Formula; Case; Theory; Remark; Vibrational frequency of F in the fixed host (lower of two modes across the path) [cm⁻¹]; Vibrational frequency of F in the fixed host (higher of two modes across the path) [cm⁻¹]
transition state for diffusion of F into the Si-terminated hexagonal MoSi2(10-11) surface; the most weakly bound atom of an adsorbed layer of 5.6 F atoms/nm² (4 per cell), with the others left on the surface, between its most stable site on the surface and that up to 2.15 Å deep; rev-vdW-DF2; "rough, as the saddle is mainly a motion of other atoms; the saddle leads to a state with another adatom moved"; 361; 506